First-principles data

short-circuited W(110)/Pca2_1-Hf0.5Zr0.5O2(001)/W(110) heterostructure, abrupt-interface single-domain slab with 8 cation planes, ordered cation arrangement, film lattice imposed in plane on bcc W, zero of polarization at cubic fluorite, 1/2 F inserted at the top interface per topmost cation, P toward the top electrode; PBEsol on r2SCAN+rVV10 geometries (remark: not checked against measurements); Φ_n(top interface) − Φ_n(stoichiometric top interface) 0.13 eV
gaseous nBuOH, name: 1-butanol; G0W0@ωB97X-D3(BJ)//ωB97X-D3(BJ); BE of occupied level 1 (levels counted from the highest, degeneracies grouped) 10.7 eV; BE of occupied level 2 (levels counted from the highest, degeneracies grouped) 11.8 eV; BE of occupied level 3 (levels counted from the highest, degeneracies grouped) 11.9 eV; BE of occupied level 4 (levels counted from the highest, degeneracies grouped) 12.2 eV; BE of occupied level 5 (levels counted from the highest, degeneracies grouped) 13.0 eV; BE of occupied level 6 (levels counted from the highest, degeneracies grouped) 13.5 eV
Al-decorated O vacancy (2 Al for 2 adjacent Hf) near the interface of m-HfO2(001) on a-SiO2, z = 0.2 Å into m-HfO2, with z = 0 at interface 1; HSE06 hybrid DFT (remark: one site in one model; shallow levels aren't counted; a nearby site is lower; a lower state of another sort isn't counted; includes a wider rearrangement of the stack; its depth differs with its charge); most stable charge state for E_F at the valence band maximum of monoclinic HfO2 2 e; lowest-formation-energy charge state for E_F at the conduction band edge of m-HfO2 -2 e
4H-SiC, Ag_Si, 4H polytype, charge +1, spin 1, on the hexagonal site of Si, about C1 symmetry, nucleus: Si with 4 C at 1.85 to 1.89 Å, 1.85 Å from the atom with the most spin; r2SCAN on HSE06 geometries; net spin within the atom's Voronoi cell 0.009 electrons
amorphous multicomponent oxide with In, Ga and Zn cations in a mole ratio of 1:1:2, O atom (bonded to 1 In, 1 Ga and 1 Zn; 3.40 Å from the defect) at an O vacancy (charge +2; the missing O was bonded to 2 In, 1 Ga and 1 Zn; nearest metals In at 2.3 Å, Zn at 2.5 Å, Ga at 2.8 Å, In at 2.8 Å and Ga at 3.0 Å); HSE06 on r2SCAN geometries (remark: such values missed their lab check; a learned potential made the glass); ¹⁷O quadrupole coupling constant (C_Q) 6.06 MHz
NiSi2 (space group Fm-3m), randomly placed F atoms on Si sites, 12.1 per 100 lattice sites, or 18% of the Si sites; DFT (PBEsol) (remark: the lattice partly rebuilt itself on relaxing; not fully relaxed); crystal density 4.69 g/cm³; ΔV/V_0 vs. the defect-free crystal with equal site count (uncertainty ≥ 0.5 percentage points) 0.8 %
a C vacancy near the interface of nitrided SiO2 on the polar faces of 4H-SiC, 3.2 Å into the 4H-SiC from interface 2, the C face, (000-1), of 4H-SiC against nitrided SiO2, at a site bonded to 4 Si; HSE06 hybrid DFT (remark: one site in one model; includes a wider rearrangement of the stack; the carrier is trapped on other atoms nearby; involves a charge that breaks a bond of the interface's own; not converged with the cell's size; this method missed its lab check); U_eff (q = +1) 0.10 eV
rutile TiO2, Al_Ti, N↑ − N↓ equivalent to 2 μB at q = +1 and 1 μB at q = 0; DD-r2SCAN + one-dimensional multiphonon theory with HSE06 coupling (remark: the carrier changes its orbital on the way; depends on the cell's size; from an extrapolated curve; other routes probably dominate; such values missed their lab check badly, and real capture can be far faster); σ_n (direct multiphonon, 300 K, q = +1) 1.4e-24 cm²